Simulation summary

PET-OMat-S (machine-learned potential) run on VFeSb [F-43m], on the lattice of NbFeSb finished: G_VRH = 42.94 GPa, E_VRH = 112.6 GPa, C11 = 203.6 GPa, C12 = 47.62 GPa, C44 = 28.15 GPa, Poisson's ratio (Hill) = 0.311
MACE-MPA-0 (machine-learned potential) run on iridium cobalt germanide IrCoGe [P63/mmc, hexagonal] finished: G_VRH = 74.50 GPa, E_VRH = 204.9 GPa, C11 = 378.2 GPa, C12 = 251.8 GPa, C13 = 186.9 GPa, C33 = 452.2 GPa
EAM (force field) run on Fe6Co5Ni intermetallic [Pmmm, orthorhombic] finished: G_VRH = 63.65 GPa, E_VRH = 170.5 GPa, Poisson's ratio (Hill) = 0.340, longitudinal wave velocity of the polycrystalline aggregate = 5.599 km s⁻¹, aggregate shear-wave velocity VS = 2.760 km s⁻¹, Debye temperature (elastic) = 409.9 K
SevenNet-l3i5 (machine-learned potential) run on wurtzite SiGe [P63mc] finished: G_VRH = 38.52 GPa, E_VRH = 98.06 GPa, C11 = 127.3 GPa, C12 = 49.91 GPa, C13 = 39.59 GPa, C33 = 135.0 GPa
SevenNet-0 (machine-learned potential) run on scandium indium gallium oxide ScInGa2O6 [R3, rhombohedral] finished: G_VRH = 62.63 GPa, E_VRH = 166.4 GPa, C11 = 286.6 GPa, C12 = 148.1 GPa, C13 = 99.42 GPa, C33 = 214.9 GPa
SevenNet-0 (machine-learned potential) run on copper lead oxide Cu5Pb2O6 [P-31m, trigonal] finished: G_VRH = 10.56 GPa, E_VRH = 30.56 GPa, C11 = 107.5 GPa, C12 = 93.01 GPa, C13 = 83.29 GPa, C33 = 130.3 GPa
MACE-MPA-0 (machine-learned potential) run on Sc5Ga2N7 [C2/m] finished: G_VRH = 117.6 GPa, E_VRH = 294.4 GPa, Poisson's ratio (Hill) = 0.251, longitudinal wave velocity of the polycrystalline aggregate = 8.412 km s⁻¹, aggregate shear-wave velocity VS = 4.850 km s⁻¹, Debye temperature (elastic) = 721.7 K
PET-OMat-S (machine-learned potential) run on Zr2IrRuNi2Si4 [C222] finished: G_VRH = 77.04 GPa, E_VRH = 202.0 GPa